Computed values

formula, theory, remark, result
In(101) on NaTaO3(120) (orthorhombic perovskite structure), r2SCAN+rVV10, -, equilibrium interfacial distance d0 2.32 Å
I222 Ag2BaSnSe4(010) on F-43m AlAs(111)A, r2SCAN+rVV10 with HSE06 band edges, -, band offset VBM(Ag2BaSnSe4) − VBM(AlAs) 1.38 eV; band offset CBM(Ag2BaSnSe4) − CBM(AlAs) 0.27 eV
Im-3m Fe(100) on Pmc21 InGaN2(100) [wurtzite (11-20)], r2SCAN+rVV10, this method failed a lab check: work of separation, work per unit area to separate the interface into two free surfaces 2.19 J/m²
ZnV2O6(10-1) [C2/m] with a TiS2(0001) [P-3m1] overlayer, r2SCAN+rVV10 with HSE06 band edges, -, band offset VBM(TiS2) − VBM(ZnV2O6) 1.97 eV; band offset CBM(TiS2) − CBM(ZnV2O6) -1.00 eV